Computed values

formula, system, method, remark, E_ads for reactive adsorption from the gas phase (negative if exothermic) [eV]
"SiH2(NEt2)2 adsorbed on dried amorphous SiO2, with strained, exposed Si and 1.4 free OH per nm²", "coverage 0.69 per nm², reacted: split into SiC4H12N (on O) and C4H10N (on Si), 1 Si-N bond opened", ωB97M-V//r²SCAN+rVV10, "the same calculation in r2SCAN+rVV10 missed its lab check; one small patch, and a learned potential made the glass; the surface is metastable, as it has a lower form; other products may be lower", -3.89
ZrCl4/Si(100)-(2×1)-F (one F bonded to each dimer atom), "coverage 0.85 per nm², reacted: split into ZrFCl3 (with F from the surface, on F) and Cl (on Si), 1 Zr-Cl bond opened", rev-vdW-DF2//r²SCAN+rVV10, not checked against measurements; other products may be lower, -0.72